Computed values

[DFT (r2SCAN)] Pd4Cu5Ge in P4/m, (121) facet, slab: large: E_ads of H2O (r2SCAN) = -0.44 eV, E_ads of NH3 (r2SCAN) = -0.77 eV, r2SCAN adsorption energy difference (H2O minus NH3) = 0.327 eV
[DFT (r2SCAN)] LaBiSe in P4/nmm, (111) facet: E_ads of H2O (r2SCAN) = -0.87 eV
[DFT (r2SCAN)] RuIr4 in I4/m, (121) facet: E_ads of H2O (r2SCAN) = -0.65 eV, E_ads of NH3 (r2SCAN) = -1.20 eV, r2SCAN adsorption energy difference (H2O minus NH3) = 0.553 eV
[DFT (r2SCAN)] LiCu3Ru2O6 in C2/m, (13-1) facet: E_ads of H2O (r2SCAN) = -0.91 eV, E_ads of NH3 (r2SCAN) = -1.36 eV, r2SCAN adsorption energy difference (H2O minus NH3) = 0.449 eV
[DFT (r2SCAN)] Mg3Ag6In in P21/m, (10-2) facet: E_ads of H2O (r2SCAN) = -0.72 eV, E_ads of NH3 (r2SCAN) = -0.92 eV, r2SCAN adsorption energy difference (H2O minus NH3) = 0.204 eV
[DFT (r2SCAN)] CoRu3 in P-6m2, (0001) facet: E_ads of H2O (r2SCAN) = -0.53 eV, E_ads of NH3 (r2SCAN) = -1.01 eV, r2SCAN adsorption energy difference (H2O minus NH3) = 0.473 eV
[DFT (r2SCAN)] ErMo2Al4 in I4/mmm, (110) facet: E_ads of H2O (r2SCAN) = -0.96 eV, E_ads of NH3 (r2SCAN) = -1.17 eV, r2SCAN adsorption energy difference (H2O minus NH3) = 0.217 eV
[DFT (r2SCAN)] delafossite silver nickelate in R-3m, (01-12) facet: E_ads of H2O (r2SCAN) = -0.59 eV, E_ads of NH3 (r2SCAN) = -0.71 eV, r2SCAN adsorption energy difference (H2O minus NH3) = 0.115 eV
[DFT (r2SCAN)] TiWTc2 in Fm-3m, (110) surface: E_ads of H2O (r2SCAN) = -0.88 eV, E_ads of NH3 (r2SCAN) = -1.14 eV, r2SCAN adsorption energy difference (H2O minus NH3) = 0.258 eV
[DFT (r2SCAN)] Ca2Mg3Ag9 in C222: E_ads of H2O (r2SCAN) = -0.82 eV, E_ads of NH3 (r2SCAN) = -0.89 eV, r2SCAN adsorption energy difference (H2O minus NH3) = 0.076 eV
[DFT (r2SCAN)] LaTmO3 in Pnma: E_ads of H2O (r2SCAN) = -0.96 eV
[DFT (r2SCAN)] Ni15PdAl4 in P4/mmm, (115) facet: E_ads of H2O (r2SCAN) = -0.50 eV, E_ads of NH3 (r2SCAN) = -0.90 eV, r2SCAN adsorption energy difference (H2O minus NH3) = 0.396 eV
[DFT (r2SCAN)] MgAg2Zn in Fm-3m, (110) surface: E_ads of H2O (r2SCAN) = -0.72 eV, E_ads of NH3 (r2SCAN) = -0.91 eV, r2SCAN adsorption energy difference (H2O minus NH3) = 0.187 eV
[DFT (r2SCAN)] LaRuGe in P4/nmm, (001) surface: E_ads of H2O (r2SCAN) = -0.63 eV, E_ads of NH3 (r2SCAN) = -0.57 eV, r2SCAN adsorption energy difference (H2O minus NH3) = -0.067 eV
[DFT (r2SCAN)] Co2VAl in Fm-3m, (110) facet: E_ads of H2O (r2SCAN) = -0.82 eV, E_ads of NH3 (r2SCAN) = -1.17 eV, r2SCAN adsorption energy difference (H2O minus NH3) = 0.354 eV
[DFT (r2SCAN)] Pt2Cu2Be in I4/mmm, (110) facet, slab: large: E_ads of H2O (r2SCAN) = -0.49 eV, E_ads of NH3 (r2SCAN) = -0.80 eV, r2SCAN adsorption energy difference (H2O minus NH3) = 0.31 eV